We ran PBEsol on neutral boron at an interstitial site (B_i) in La2Au7Al3 (#10) (periodic cell with 24 atoms) and found that its near-Fermi-level density of states (DOS, window half-width ≈ 0.4 eV) is 0.398 states/eV per atom.